Computed values

r2SCAN + SOC gives hole transport in silver indium telluride [P-4m2] (remark: The undoped crystal's own electrons and holes change the coefficient by 10 μV/K or more up to 10¹⁸ per cm³ at 300 K, up to 10¹⁹ at 600 K and up to 10²⁰ at 900 K, and the second set's often at heavier doping and lower temperature too. Those values, of which some even have their sign reversed, hang on the gap, and on giving electrons and holes the same relaxation time. r2SCAN usually makes a gap too narrow. HSE06 gives these bands a gap of 0.45 eV) a Seebeck coefficient at 300 K (doping 1e+18 per cm³) of 282 μV/K, a Seebeck coefficient at 300 K (doping 1e+19 per cm³) of 215 μV/K, a Seebeck coefficient at 300 K (doping 1e+20 per cm³) of 101 μV/K and a Seebeck coefficient at 300 K (doping 1e+21 per cm³) of 35 μV/K.
HSE06 + SOC predicts that hole transport in InAlP2 [P-4m2] has a Seebeck coefficient at 300 K (doping 1e+18 per cm³) of 473 μV/K, a Seebeck coefficient at 300 K (doping 1e+19 per cm³) of 285 μV/K, a Seebeck coefficient at 300 K (doping 1e+20 per cm³) of 129 μV/K and a Seebeck coefficient at 300 K (doping 1e+21 per cm³) of 50 μV/K.
r2SCAN + SOC gives electrons in the conduction band of silica [Ibam] a Seebeck coefficient at 300 K (doping 1e+18 per cm³) of -406 μV/K, a Seebeck coefficient at 300 K (doping 1e+19 per cm³) of -215 μV/K and a Seebeck coefficient at 300 K (doping 1e+20 per cm³) of -70 μV/K.
r2SCAN + SOC predicts that hole transport in Lu4Hf3O12 [P-1] (remark: The holes are so heavy that they may hop rather than move in bands, which the calculation assumes) has a Seebeck coefficient at 300 K (doping 1e+18 per cm³) of 769 μV/K, a Seebeck coefficient at 300 K (doping 1e+19 per cm³) of 571 μV/K, a Seebeck coefficient at 300 K (doping 1e+20 per cm³) of 373 μV/K and a Seebeck coefficient at 300 K (doping 1e+21 per cm³) of 180 μV/K.
r2SCAN + SOC predicts that electrons in the conduction band of Sr4N2S [Cmcm] (remark: The undoped crystal's own electrons and holes change the coefficient by 10 μV/K or more up to 10¹⁸ per cm³ at 900 K, and the second set's often at heavier doping and lower temperature too. Those values hang on the gap, and on giving electrons and holes the same relaxation time. r2SCAN usually makes a gap too narrow. HSE06 gives these bands a gap of 1.32 eV) has a Seebeck coefficient at 300 K (doping 1e+18 per cm³) of -350 μV/K, a Seebeck coefficient at 300 K (doping 1e+19 per cm³) of -167 μV/K and a Seebeck coefficient at 300 K (doping 1e+20 per cm³) of -53 μV/K.
HSE06 hybrid DFT predicts that hole transport in KPrPdO3 [C2/m] has a Seebeck coefficient at 300 K (doping 1e+18 per cm³) of 751 μV/K, a Seebeck coefficient at 300 K (doping 1e+19 per cm³) of 552 μV/K, a Seebeck coefficient at 300 K (doping 1e+20 per cm³) of 354 μV/K and a Seebeck coefficient at 300 K (doping 1e+21 per cm³) of 152 μV/K.
r2SCAN + SOC gives hole transport in Ba2SrUO6 [P21/c] a Seebeck coefficient at 300 K (doping 1e+18 per cm³) of 723 μV/K, a Seebeck coefficient at 300 K (doping 1e+19 per cm³) of 525 μV/K, a Seebeck coefficient at 300 K (doping 1e+20 per cm³) of 332 μV/K and a Seebeck coefficient at 300 K (doping 1e+21 per cm³) of 160 μV/K.
HSE06 + SOC predicts that hole transport in zinc orthotitanate [P4322] has a Seebeck coefficient at 300 K (doping 1e+18 per cm³) of 717 μV/K, a Seebeck coefficient at 300 K (doping 1e+19 per cm³) of 519 μV/K, a Seebeck coefficient at 300 K (doping 1e+20 per cm³) of 321 μV/K and a Seebeck coefficient at 300 K (doping 1e+21 per cm³) of 137 μV/K.